Simulation summary

Formula & Space group & Case & Functional & Remark & Ionization energy [eV] \\
\hline
SSeW & Cm, No. 8 & isolated sheet, thickness of 2 layers & PBE & doubtful & 5.00 \\
epsilon-InSe & - & isolated sheet, thickness of 3 layers & RPBE+D3 & - & 5.41 \\
CGa2S & R3m, No. 160 & (11-20) slab, 5.3 Å thin film & PBEsol & - & 4.93 \\
BiSbSe3 & Cm & sheet, 1 layer & PBE+D3 & doubtful & 5.80 \\